First-principles data

TiWN in C2/m, on the lattice of WMoN by GGA-PBEsol => density of states within about 0.2 eV of the Fermi level 0.700 states/eV per atom, Drude plasma energy (mean over directions) 3.277 eV, resistivity times mean free path, ρλ (mean over directions) 12.80 10⁻¹⁶ Ω m²
K₂O in Pnma by DFT-LDA => electron effective mass 0.36 m_e
Ge2Si in I-4m2, +3% shear strain between [001] and [110] by GFN1-xTB (tight binding) => calculated smallest direct gap 0.345 eV
RuCoNi2Si8 in P4/mmm by PET-OMat-S (machine-learned potential) => lowest optical phonon at the zone centre (negative if imaginary) 144.3 cm⁻¹
Li₃As in Fm3̄m by HSE => formation energy -0.8 eV/atom [experiment: Li3As (P63/mmc): formation enthalpy = -340 kJ/mol]
Y4BiAsO4 in Cmmm by HSE => calculated band gap 0.0 eV
TiN in P6₃/mmc, started as wurtzite by AM05 => calculated band gap 0.0 eV [experiment: TiN (phase not stated): band gap = 0 eV (metallic, no gap)]
Zn₂CuAs₂O₈ in P1̄ by GGA-PBEsol => lowest optical phonon at the zone centre (negative if imaginary) 89.84 cm⁻¹
Lu₂S in P4/nmm by r²SCAN => formation energy -1.4 eV/atom
Ti₂Nb₂GeSi in P4mm by MACE-MPA-0 (machine-learned potential) => lowest optical phonon at the zone centre (negative if imaginary) 97.46 cm⁻¹
AlNaS₂ in P3̄m1 by DFT-LDA (remark: doubtful) => hole mass (harmonic mean over directions) 0.744 m_e
TlCdRhI6 in P312 by HSE => calculated smallest direct gap 2.145 eV